LDA run on Hf₀.₅Zr₀.₅O₂ in the polar orthorhombic (Pca2₁) phase with anion-site N (3.12%) and compensating vacancies on 1.56% of the O sites, stress-free, one quasi-random Hf16Zr16O61N2 cell, single domain, axis 1 the long one and 3 along the polarization as counted from fluorite (remark: not checked against measurements) finished: elastic constant C44 = 86 GPa, elastic constant C55 = 92 GPa, elastic constant C66 = 126 GPa
r²SCAN run on polar o-ZrO₂ with 18.8% of the cations replaced by Tm and 4.69% of the O sites left vacant as compensation, stress-free, one quasi-random Zr26Tm6O61 cell, single domain, axis 1 the long one and 3 along the polarization as counted from fluorite (remark: not checked against measurements; the polar phase is strongly distorted) finished: elastic constant C44 = 62 GPa, elastic constant C55 = 59 GPa, elastic constant C66 = 68 GPa